ScInO$_{3}$(11-20) slab [P6$_{3}$/mmc], film thickness 5.1 Å by GGA-PBEsol => computed energy band gap 1.96 eV
Ni$_{3}$Ge$_{4}$(001) slab [C2/m], film thickness 14.0 Å by HISS (remark: doubtful: it includes the strain energy of another functional's geometry) => surface energy σ 1.30 J m⁻²
GaAs [P42/mnm], (100) surface, 6.9 Å film by HSEsol => computed direct band gap 1.666 eV; vs experiment: bulk GaAs (sphalerite, F-43m): band gap 1.42 eV (298 K)
AlPtIr$_{2}$Mo$_{12}$ [Pmm2], neutral Ir monovacancy (site 1 of 2), calculated in a cell of 32 atoms by HSE06 => electronic density of states near the Fermi level (within about 0.4 eV) 0.667 states/eV per atom